Relaxed structures from a DFT study of Re on Si's site at the 30° Shockley partial in Si (Fd-3m)

They can include metastable forms and reference structures, such as a clean host or a free molecule. Learned potentials proposed many of the starting structures, and made any amorphous part.

The defect in the dipole's cell (ReSi575, charge -1), relaxed in r2SCAN:
576
Lattice="20.5541 -18.8822 0.9265 19.5229 18.8822 -0.7957 0 0 15.3992" pbc="T T T"
Si 11.989 9.029 -0.324
Si 16.502 5.89 -0.151
Si 25.368 9.01 -0.172
Si 14.23 9.81 -0.216
Si 27.575 9.81 -0.247
Si 14.25 12.177 -0.21
Si 16.554 3.533 -0.079
Si 23.185 5.878 -0.107
Si 18.728 6.669 -0.118
Si 25.398 6.66 -0.147
Si 18.705 9.027 -0.143
Si 20.93 9.807 -0.132
Si 20.934 12.165 -0.114
Si 23.155 12.948 -0.134
Si 16.49 12.959 -0.135
Si 16.542 15.322 -0.073
Si 23.185 15.305 -0.075
Si 21.035 2.741 -0.029
Si 23.248 3.525 -0.04
Si 18.786 16.11 -0.04
Si 12.377 -0.411 0.143
Si 18.926 -0.395 0.093
Si 25.742 -0.383 0.108
Si 14.55 0.39 0.073
Si 21.135 0.387 0.086
Si 27.996 0.412 0.106
Si 19.054 -2.748 0.187
Si 12.42 -2.779 0.267
Si 25.786 -2.735 0.277
Si 28.08 -6.67 0.404
Si 10.286 -6.035 0.438
Si 10.281 -3.726 0.436
Si 30.307 -3.472 0.439
Si 30.306 -5.85 0.497
Si 8.049 -6.737 0.561
Si 5.871 -2.775 0.668
Si 32.585 -2.798 0.659
Si 5.941 -0.393 0.842
Si 32.641 -0.446 0.854
Si 3.774 0.409 0.928
Si 39.518 -0.402 1.052
Si 37.322 0.408 1.088
Si 4.059 2.763 1.153
Si 6.329 3.528 1.237
Si 6.374 5.892 1.315
Si 33.122 3.617 1.442
Si 33.147 5.949 1.479
Si 8.624 6.646 1.516
Si 28.726 6.684 1.635
Si 28.698 9.029 1.645
Si 10.87 9.841 1.574
Si 9.178 -0.623 1.714
Si 10.949 2.693 1.679
Si 13.136 5.88 1.679
Si 15.354 9.032 1.725
Si 13.174 3.516 1.763
Si 26.59 3.521 1.832
Si 19.849 5.881 1.817
Si 26.525 5.876 1.764
Si 15.367 6.67 1.756
Si 22.068 6.661 1.814
Si 22.04 9.015 1.79
Si 17.586 9.814 1.776
Si 24.258 9.795 1.758
Si 24.253 12.145 1.773
Si 17.597 12.175 1.793
Si 19.829 12.957 1.817
Si 31.107 2.48 1.875
Si 17.687 2.745 1.869
Si 24.382 2.74 1.883
Si 19.907 3.526 1.881
Si 19.873 15.316 1.88
Si 22.102 16.106 1.872
Si 15.601 -0.399 2.046
Si 22.299 -0.396 1.999
Si 11.241 0.367 2.038
Si 17.808 0.392 2.013
Si 24.512 0.386 1.979
Si 17.966 -16.102 2.078
Si 20.192 -15.313 2.064
Si 20.243 -12.952 2.144
Si 20.188 -3.529 2.119
Si 15.727 -2.752 2.131
Si 22.407 -2.749 2.129
Si 29.195 -0.23 2.134
Si 22.473 -12.171 2.162
Si 15.83 -12.145 2.2
Si 15.828 -9.799 2.228
Si 22.494 -9.809 2.195
Si 18.043 -9.015 2.19
Si 24.727 -9.028 2.243
Si 18.021 -6.664 2.18
Si 24.726 -6.661 2.227
Si 13.57 -5.905 2.243
Si 20.239 -5.882 2.172
Si 13.528 -3.552 2.193
Si 26.956 -3.486 2.231
Si 26.959 -5.861 2.304
Si 9.165 -2.883 2.326
Si 29.194 -2.629 2.319
Si 29.197 -9.854 2.401
Si 11.389 -9.067 2.352
Si 11.375 -6.729 2.372
Si 31.434 -6.659 2.456
Si 6.942 -5.962 2.502
Si 6.957 -3.622 2.542
Si 33.677 -5.887 2.619
Si 33.704 -3.516 2.641
Re 31.505 0.266 2.734
Si 7.246 0.365 2.69
Si 35.956 -2.741 2.758
Si 2.699 -0.406 2.846
Si 36.07 -0.364 2.929
Si 0.506 0.403 2.887
Si 33.932 0.638 2.969
Si 7.475 2.705 3.146
Si 34.262 2.916 3.337
Si 32.025 6.715 3.42
Si 9.747 3.431 3.534
Si 29.851 3.632 3.549
Si 9.752 5.823 3.475
Si 11.989 9.031 3.526
Si 29.808 5.956 3.558
Si 11.988 6.649 3.575
Si 14.224 9.825 3.632
Si 27.589 9.799 3.592
Si 14.235 12.2 3.636
Si 14.322 2.736 3.73
Si 16.498 5.884 3.698
Si 23.193 5.878 3.737
Si 18.725 6.666 3.731
Si 25.406 6.665 3.689
Si 18.706 9.025 3.704
Si 25.374 9.015 3.672
Si 20.931 9.807 3.715
Si 20.94 12.166 3.731
Si 23.165 12.948 3.712
Si 16.476 12.977 3.709
Si 21.04 2.742 3.815
Si 27.689 2.752 3.771
Si 16.549 3.526 3.772
Si 23.251 3.523 3.798
Si 16.511 15.344 3.763
Si 23.208 15.307 3.768
Si 18.758 16.118 3.807
Si 18.965 -0.394 3.928
Si 21.171 0.389 3.915
Si 27.746 0.382 3.892
Si 21.27 -16.112 3.982
Si 23.513 -15.321 4.011
Si 16.937 -15.242 4.035
Si 19.062 -2.747 4.033
Si 12.227 -0.429 4.047
Si 25.558 -0.39 3.957
Si 14.441 0.386 3.952
Si 23.573 -12.961 4.09
Si 16.945 -12.904 4.107
Si 19.157 -12.138 4.08
Si 19.159 -9.789 4.112
Si 21.38 -9.017 4.117
Si 21.36 -6.663 4.105
Si 16.904 -5.888 4.106
Si 23.584 -5.888 4.135
Si 16.852 -3.536 4.055
Si 23.541 -3.533 4.074
Si 12.414 -2.774 4.123
Si 25.762 -2.739 4.115
Si 25.816 -12.187 4.157
Si 12.508 -9.836 4.246
Si 25.843 -9.819 4.182
Si 14.712 -9.027 4.163
Si 14.693 -6.678 4.156
Si 28.081 -9.038 4.298
Si 28.09 -6.658 4.254
Si 10.244 -5.916 4.293
Si 10.223 -3.555 4.297
Si 30.33 -3.452 4.283
Si 8.047 -6.735 4.408
Si 30.325 -5.838 4.353
Si 5.913 -2.796 4.508
Si 32.6 -2.708 4.57
Si 6.122 -0.433 4.628
Si 3.912 0.391 4.729
Si 32.855 -0.342 4.838
Si 39.408 -0.39 4.899
Si 37.188 0.422 4.917
Si 30.681 0.691 4.952
Si 4.08 2.754 4.991
Si 6.343 3.518 5.07
Si 6.383 5.887 5.156
Si 33.106 3.657 5.272
Si 33.123 5.982 5.337
Si 8.63 6.646 5.361
Si 10.873 9.842 5.425
Si 10.925 2.679 5.544
Si 30.896 2.927 5.504
Si 13.129 5.869 5.531
Si 28.712 6.7 5.515
Si 28.693 9.04 5.511
Si 13.162 3.501 5.617
Si 26.509 5.893 5.618
Si 15.363 6.664 5.603
Si 15.353 9.03 5.567
Si 22.041 9.014 5.636
Si 17.586 9.814 5.619
Si 24.258 9.792 5.606
Si 24.25 12.141 5.625
Si 17.599 12.177 5.629
Si 17.693 2.744 5.714
Si 24.356 2.745 5.739
Si 19.91 3.526 5.727
Si 26.556 3.541 5.673
Si 19.852 5.881 5.662
Si 22.07 6.66 5.657
Si 19.832 12.958 5.658
Si 19.876 15.317 5.712
Si 22.108 16.107 5.705
Si 17.834 0.392 5.833
Si 17.95 -16.104 5.939
Si 20.18 -15.317 5.926
Si 15.635 -0.399 5.851
Si 22.253 -0.398 5.876
Si 28.867 -0.396 5.878
Si 24.448 0.391 5.866
Si 20.233 -12.956 5.997
Si 22.463 -12.173 6.016
Si 15.82 -12.141 6.048
Si 22.485 -9.814 6.046
Si 18.039 -9.016 6.043
Si 18.016 -6.665 6.035
Si 20.234 -5.886 6.024
Si 13.534 -3.555 6.042
Si 20.182 -3.532 5.971
Si 15.732 -2.753 5.972
Si 22.399 -2.751 5.98
Si 11.092 0.347 5.988
Si 15.822 -9.795 6.081
Si 24.718 -9.037 6.096
Si 24.709 -6.676 6.076
Si 13.575 -5.907 6.086
Si 26.908 -3.526 6.076
Si 29.199 -9.853 6.248
Si 11.388 -9.068 6.177
Si 11.378 -6.732 6.174
Si 26.94 -5.889 6.152
Si 29.14 -2.722 6.155
Si 31.438 -6.658 6.311
Si 9.142 -2.876 6.303
Si 6.938 -5.966 6.355
Si 6.942 -3.628 6.419
Si 33.676 -5.877 6.479
Si 33.709 -3.499 6.535
Si 35.968 -2.742 6.631
Si 2.741 -0.402 6.626
Si 7.09 0.391 6.639
Si 0.537 0.404 6.669
Si 36.056 -0.368 6.839
Si 33.827 0.481 6.919
Si 9.14 -0.623 6.956
Si 7.447 2.721 7.014
Si 34.14 2.819 7.164
Si 9.745 5.829 7.328
Si 32.02 6.738 7.29
Si 9.732 3.44 7.389
Si 29.813 5.948 7.44
Si 11.985 6.648 7.426
Si 11.992 9.027 7.374
Si 27.574 9.813 7.445
Si 29.824 3.605 7.475
Si 16.506 5.886 7.543
Si 25.392 6.667 7.546
Si 18.708 9.026 7.55
Si 25.366 9.016 7.526
Si 14.23 9.817 7.476
Si 14.25 12.189 7.479
Si 14.337 2.736 7.577
Si 27.649 2.774 7.612
Si 16.559 3.53 7.618
Si 23.181 5.881 7.591
Si 18.732 6.668 7.578
Si 20.934 9.806 7.563
Si 20.936 12.164 7.578
Si 23.157 12.946 7.561
Si 16.492 12.963 7.554
Si 16.544 15.325 7.611
Si 23.186 15.304 7.617
Si 21.028 2.742 7.67
Si 23.237 3.528 7.655
Si 18.788 16.112 7.652
Si 21.285 -16.115 7.825
Si 12.381 -0.411 7.843
Si 18.92 -0.395 7.794
Si 25.581 -0.396 7.797
Si 14.555 0.389 7.773
Si 21.125 0.388 7.783
Si 27.767 0.423 7.76
Si 16.854 -15.308 7.883
Si 23.527 -15.326 7.852
Si 23.579 -12.966 7.933
Si 19.127 -12.17 7.93
Si 16.844 -3.532 7.908
Si 23.53 -3.537 7.926
Si 19.053 -2.748 7.885
Si 16.902 -12.95 7.957
Si 25.822 -12.195 8.002
Si 19.144 -9.813 7.963
Si 25.843 -9.826 8.03
Si 14.706 -9.024 8.018
Si 21.368 -9.031 7.968
Si 14.683 -6.676 8.011
Si 21.353 -6.674 7.956
Si 16.894 -5.885 7.959
Si 23.578 -5.895 7.986
Si 12.422 -2.779 7.967
Si 25.754 -2.748 7.969
Si 12.49 -9.803 8.107
Si 28.081 -9.044 8.148
Si 28.083 -6.664 8.105
Si 10.288 -6.037 8.138
Si 10.282 -3.728 8.136
Si 30.317 -3.454 8.149
Si 30.319 -5.843 8.204
Si 8.049 -6.736 8.257
Si 5.873 -2.781 8.363
Si 32.586 -2.703 8.473
Si 5.941 -0.397 8.529
Si 3.774 0.408 8.608
Si 39.51 -0.399 8.715
Si 37.309 0.409 8.738
Si 4.063 2.76 8.85
Si 32.774 -0.352 8.896
Si 6.331 3.527 8.935
Si 6.376 5.892 9.014
Si 33.105 3.619 9.147
Si 33.128 5.958 9.189
Si 8.625 6.645 9.215
Si 10.875 9.836 9.273
Si 9.177 -0.625 9.412
Si 10.95 2.692 9.378
Si 30.9 2.888 9.411
Si 13.138 5.877 9.376
Si 15.371 6.663 9.448
Si 28.695 6.736 9.363
Si 15.36 9.023 9.411
Si 28.684 9.067 9.361
Si 13.176 3.514 9.462
Si 26.55 3.546 9.543
Si 19.851 5.883 9.517
Si 26.505 5.899 9.471
Si 22.071 6.662 9.517
Si 22.041 9.016 9.49
Si 17.59 9.81 9.469
Si 24.259 9.796 9.461
Si 24.252 12.145 9.473
Si 17.604 12.17 9.482
Si 19.834 12.954 9.51
Si 17.69 2.746 9.571
Si 24.353 2.747 9.59
Si 19.909 3.527 9.586
Si 19.882 15.312 9.569
Si 22.109 16.105 9.565
Si 15.604 -0.397 9.749
Si 22.261 -0.399 9.715
Si 28.81 -0.377 9.72
Si 11.24 0.366 9.737
Si 17.812 0.393 9.719
Si 24.458 0.392 9.704
Si 17.954 -16.111 9.776
Si 20.183 -15.319 9.762
Si 20.235 -12.961 9.842
Si 20.179 -3.534 9.821
Si 15.728 -2.75 9.833
Si 22.396 -2.752 9.832
Si 15.818 -12.152 9.903
Si 22.466 -12.179 9.861
Si 15.82 -9.803 9.93
Si 22.485 -9.819 9.895
Si 18.036 -9.022 9.892
Si 24.717 -9.041 9.943
Si 18.015 -6.67 9.881
Si 24.706 -6.679 9.926
Si 13.57 -5.901 9.946
Si 20.232 -5.888 9.873
Si 13.528 -3.549 9.895
Si 26.899 -3.528 9.932
Si 26.937 -5.892 10.004
Si 9.164 -2.885 10.025
Si 29.123 -2.708 10.012
Si 30.877 0.616 9.972
Si 29.199 -9.855 10.1
Si 11.386 -9.058 10.063
Si 11.374 -6.722 10.078
Si 31.447 -6.665 10.156
Si 6.944 -5.968 10.206
Si 6.957 -3.626 10.242
Si 33.696 -5.905 10.324
Si 33.74 -3.538 10.372
Si 7.24 0.362 10.386
Si 36.007 -2.77 10.474
Si 2.709 -0.406 10.525
Si 0.519 0.402 10.558
Si 36.281 -0.413 10.671
Si 34.12 0.395 10.73
Si 7.474 2.702 10.844
Si 34.199 2.768 11.007
Si 32.031 6.715 11.143
Si 9.746 3.429 11.233
Si 9.751 5.82 11.174
Si 11.992 9.023 11.225
Si 29.81 3.706 11.325
Si 29.794 6.015 11.287
Si 11.988 6.644 11.274
Si 14.235 9.795 11.323
Si 27.589 9.799 11.322
Si 14.259 12.157 11.324
Si 14.321 2.737 11.431
Si 16.498 5.886 11.397
Si 23.193 5.88 11.447
Si 18.725 6.667 11.431
Si 25.405 6.67 11.409
Si 18.706 9.026 11.403
Si 25.372 9.02 11.381
Si 20.931 9.808 11.415
Si 20.94 12.166 11.431
Si 16.495 12.949 11.409
Si 23.164 12.949 11.413
Si 21.042 2.744 11.526
Si 27.666 2.768 11.467
Si 16.549 3.527 11.472
Si 23.254 3.526 11.519
Si 16.551 15.308 11.469
Si 23.207 15.308 11.468
Si 18.789 16.106 11.507
Si 18.965 -0.392 11.642
Si 21.172 0.391 11.641
Si 27.716 0.402 11.633
Si 21.274 -16.114 11.676
Si 16.882 -15.311 11.731
Si 23.516 -15.323 11.707
Si 19.062 -2.746 11.738
Si 12.225 -0.427 11.747
Si 25.54 -0.396 11.665
Si 14.44 0.387 11.653
Si 16.916 -12.954 11.806
Si 23.574 -12.963 11.787
Si 19.136 -12.169 11.778
Si 19.145 -9.812 11.812
Si 21.369 -9.031 11.817
Si 21.351 -6.674 11.806
Si 16.904 -5.888 11.808
Si 23.576 -5.896 11.836
Si 16.852 -3.535 11.758
Si 23.528 -3.539 11.778
Si 12.413 -2.773 11.824
Si 25.748 -2.746 11.824
Si 25.817 -12.189 11.856
Si 25.843 -9.821 11.881
Si 14.713 -9.026 11.867
Si 14.693 -6.677 11.858
Si 12.51 -9.835 11.955
Si 28.083 -9.042 11.997
Si 28.091 -6.662 11.953
Si 10.241 -5.912 11.998
Si 30.33 -5.843 12.044
Si 10.22 -3.551 11.999
Si 30.343 -3.455 11.987
Si 8.046 -6.734 12.122
Si 5.912 -2.797 12.208
Si 32.637 -2.745 12.295
Si 6.115 -0.433 12.327
Si 3.904 0.39 12.428
Si 30.958 0.601 12.433
Si 33.025 -0.413 12.634
Si 39.51 -0.407 12.605
Si 37.331 0.402 12.64
Si 4.078 2.753 12.69
Si 6.342 3.516 12.769
Si 6.382 5.885 12.855
Si 33.142 3.595 12.972
Si 33.146 5.937 13.037
Si 8.629 6.643 13.06
Si 10.872 9.837 13.122
Si 10.922 2.679 13.244
Si 30.947 2.838 13.16
Si 13.127 5.868 13.232
Si 28.703 9.018 13.239
Si 13.16 3.501 13.317
Si 26.522 5.886 13.331
Si 15.363 6.661 13.305
Si 28.736 6.666 13.281
Si 15.354 9.024 13.271
Si 22.038 9.016 13.34
Si 17.587 9.808 13.324
Si 24.255 9.794 13.313
Si 24.246 12.144 13.329
Si 17.604 12.169 13.34
Si 17.691 2.747 13.417
Si 19.909 3.529 13.433
Si 26.589 3.536 13.411
Si 19.85 5.883 13.366
Si 22.068 6.663 13.364
Si 19.835 12.954 13.363
Si 19.885 15.312 13.422
Si 22.114 16.107 13.412
Si 29.028 -0.347 13.482
Si 17.829 0.395 13.539
Si 24.383 2.741 13.454
Si 17.963 -16.113 13.634
Si 20.187 -15.315 13.617
Si 15.632 -0.398 13.553
Si 22.289 -0.395 13.595
Si 24.501 0.388 13.608
Si 20.237 -12.957 13.695
Si 15.827 -12.153 13.748
Si 22.466 -12.172 13.713
Si 22.488 -9.812 13.745
Si 18.04 -9.021 13.743
Si 18.018 -6.668 13.735
Si 20.236 -5.885 13.727
Si 13.533 -3.555 13.742
Si 20.186 -3.53 13.675
Si 15.731 -2.752 13.673
Si 22.405 -2.75 13.689
Si 11.087 0.348 13.688
Si 15.824 -9.804 13.781
Si 24.721 -9.032 13.794
Si 24.717 -6.669 13.774
Si 13.574 -5.907 13.787
Si 26.95 -5.879 13.849
Si 26.923 -3.51 13.776
Si 29.158 -2.695 13.842
Si 29.199 -9.857 13.948
Si 11.389 -9.069 13.884
Si 11.377 -6.732 13.875
Si 31.44 -6.664 14.008
Si 9.139 -2.873 14.005
Si 6.934 -5.961 14.062
Si 6.938 -3.623 14.123
Si 33.701 -5.944 14.161
Si 33.754 -3.596 14.197
Si 36.001 -2.78 14.323
Si 2.757 -0.404 14.344
Si 7.081 0.392 14.342
Si 0.56 0.4 14.401
Si 36.23 -0.419 14.543
Si 34.057 0.402 14.61
Si 9.134 -0.62 14.657
Si 7.444 2.721 14.715
Si 34.184 2.772 14.878
Si 9.744 5.828 15.028
Si 32.036 6.712 14.983
Si 9.73 3.44 15.089
Si 11.983 6.649 15.126
Si 29.883 5.792 15.161
Si 14.334 2.737 15.277
Si 27.744 2.746 15.321
Si 29.995 3.39 15.291
Si 21.287 -16.114 15.524
Si 16.871 -15.312 15.579
Si 23.527 -15.325 15.55
Si 23.579 -12.965 15.632
Si 19.136 -12.167 15.629
Si 16.844 -3.533 15.607
Si 23.555 -3.525 15.627
Si 16.916 -12.954 15.658
Si 25.821 -12.196 15.701
Si 19.151 -9.809 15.662
Si 25.842 -9.828 15.729
Si 14.708 -9.031 15.716
Si 21.375 -9.025 15.668
Si 14.683 -6.681 15.709
Si 21.364 -6.666 15.656
Si 16.894 -5.887 15.658
Si 23.592 -5.883 15.686
Si 12.495 -9.824 15.799
Si 28.078 -9.048 15.847
